MnSb2O6 in P42/mnm, (100) surface
functional: r2SCAN
E_vac − EF: 6.21 eV

KGdHfO₄ in No. 113, (001) face
functional: the study of adsorption in HSE06+D4 (starting from r2SCAN's structures)
HSE06-D4 adsorption energy of H₂O: -0.93 eV

TlLa₃Hf₅Se₃S₁₀ in No. 12
functional: r2SCAN
volume: 24.5 Å3/atom

Ca3GeS4 in Pmmn
functional: HSE06
magnetic moment per atom: 0.00 μB/atom

TaPd₃ in No. 59
functional: r2SCAN
bulk modulus B: 229 GPa

(SF₆)(F₂) in No. 15, (113̄) face
functional: r2SCAN+rVV10
surface energy σ: 0.09 J m⁻²

LaLuB₂O₆ in No. 14
functional: r2SCAN
volumetric mass density: 6.23 g/cm³
formation energy ΔEcp relative to the most competing phases: 43 meV atom⁻¹
energy of cohesion: 7.06 eV/atom

ZrAl₂ in No. 74
functional: r2SCAN
volume: 18.1 Å3/atom

RaBaWO₅ in No. 62
functional: r2SCAN
volume: 15.8 Å3/atom

NiAl2GeO6 in R3, (01-15) surface
functional: r2SCAN+U
remark: may be polar
surface energy σ: 1.84 J m⁻²

Ba₃Fe₂O₆ in No. 139, interstitial O (Oᵢ)
functional: r2SCAN+U
Eb of one added O atom: 0.64 eV
partial atomic volume of a single added O atom: 1.6 Å^3
Δμ_tot of the cell upon incorporation of a single O atom: 0.00 μB
magnitude of the volume change on inserting one O atom: 1.6 Å^3

InCr₆Te₈ in No. 164
functional: r2SCAN
bulk modulus B: 56 GPa

Tm2ZrS5 in Pnma
functional: r2SCAN+rVV10
volume: 19.6 Å3/atom

Pt₂Nb₁₄N₁₃ in No. 166, (0001) face, slab: large
functional: RPBE
H adsorption energy (RPBE): -0.03 eV
RPBE adsorption energy of OH: 0.52 eV
relative adsorption energy Ead(H) − Ead(OH) at the RPBE level: -0.55 eV

AgBi₅Se₈ in No. 216
functional: r2SCAN+rVV10
elastic shear modulus: 6 GPa
tensile modulus: 19 GPa

BaCaLaZnO₄F in No. 69
functional: PBE0
magnetic moment per atom: 0.00 μB/atom